{"compound": "amorphous In-Ga-Zn oxide (In:Ga:Zn = 1:2:1)", "system": "O atom (neighbours Zn at 1.93 Å (which has 5 O), Zn at 1.99 Å (4 O), Zn at 2.02 Å (4 O), In at 2.22 Å (4 O); 2.91 Å from the defect) at an O vacancy holding one H (charge 0; as H on metal; the missing O was bonded to 1 In, 2 Ga and 1 Zn; nearest metals Ga at 1.7 Å, In at 1.8 Å, Ga at 2.1 Å, Zn at 2.6 Å and Zn at 3.6 Å)", "method": "r²SCAN", "remark": "not checked against measurements; a learned potential made the glass; this form is never the stable one in HSE06", "¹⁷O isotropic hfcc [MHz]": -38.7, "¹⁷O hyperfine principal value (smallest in magnitude) [MHz]": -29.3, "¹⁷O HFC tensor principal value of intermediate magnitude [MHz]": -29.3, "principal ¹⁷O HFCC (largest in magnitude) [MHz]": -57.6}
{"compound": "gaseous SnCl", "system": "name: tin monochloride", "method": "binary-encounter-Bethe (BEB) theory on Hartree-Fock orbitals with an ωB97M-V threshold", "remark": "not checked against measurements", "kiz (Maxwellian, Te = 2 eV) [m³/s]": 8.2e-16, "kiz (Maxwellian, Te = 3 eV) [m³/s]": 4.3e-15, "kiz (Maxwellian, Te = 5 eV) [m³/s]": 2e-14, "kiz (Maxwellian, Te = 10 eV) [m³/s]": 7.6e-14}
{"compound": "reaction NH* → H* + N* on Si/Ti-terminated C54-TiSi2(131) (axes a < b < c)", "method": "RPBE//rev-vdW-DF2", "activation energy from the adsorbed reactant [eV]": 1.69}
{"compound": "polar o-phase (Pca21) HfO2 (001) film with 8 layers of metal ions and vacuum on both sides", "system": "polar axis c, with 2 × (O replaced by 2 F) on each face per 26 Å² cell, faces named by its polarization as cut", "method": "r2SCAN on r2SCAN+rVV10 geometries", "remark": "not checked against measurements; the film left that phase as it relaxed, and what it became depends on the search; rough, as the bare film leaves this phase", "reaction energy ΔEr of the pristine film with HF, releasing H2O, per O replaced by 2 F (negative if favourable) [eV]": -2.570}
{"compound": "clean Si(100)-p(2×2) surface with asymmetric dimers", "system": "O atom (bonded to H and C, and to Si of the surface) of intact adsorbed MeOH, coverage 0.85 per nm²", "method": "r2SCAN ΔSCF on r2SCAN+rVV10 geometries", "BE(O 1s) relative to E_vac of the surface prior to adsorption (single-line experimental calibration) [eV]": 540.05}
{"compound": "low-density a-InGaZnO4 model with ρ = 5.24 g·cm⁻³", "system": "In atom (neighbours O at 2.11, 2.16, 2.19 and 2.29 Å; H at 1.77 Å; nearest metal Zn at 3.12 Å; 1.77 Å from the defect) at interstitial H (charge -1; as H on metal; nearest metals In at 1.8 Å, In at 2.9 Å, Zn at 3.3 Å, In at 3.4 Å and Zn at 3.5 Å)", "method": "HSE06 ΔSCF on r2SCAN geometries", "remark": "not checked against measurements; a learned potential made the glass; usually not the lowest form at this charge; without the cell's charged background, about 0.2 eV higher per unit of positive charge", "In 3d core-level binding energy shift relative to the In average in the defect-free film [eV]": -0.24}
{"compound": "BuSH adsorbed on dried amorphous SiO2, with strained, exposed Si and 1.4 free OH per nm²", "system": "coverage 0.69 per nm², intact", "method": "RPBE-D3//r2SCAN+rVV10", "remark": "the same calculation in r2SCAN+rVV10 missed its lab check; one small patch, and a learned potential made the glass; the surface is metastable, as it has a lower form", "E_slab+ads − E_slab − E_ads,free [eV]": -1.13}
{"compound": "4H-silicon carbide", "space_group": "P63mc", "system": "O at an interstitial site, net spin 1 μB at charge -1 and 0 μB at charge -2, in a metastable form at charge -1", "method": "DD-r2SCAN", "remark": "one charge is never the lowest (negative U); the carrier changes its orbital on the way; such barriers missed their lab check, and real ones can be far lower", "classical e⁻ capture barrier (CCD curve crossing, q_initial = -1) [eV]": 0.36, "Marcus activation energy for electron capture by the defect in charge state -1 [eV]": 0.93, "Marcus barrier for hole capture in charge state -2 [eV]": 0.02}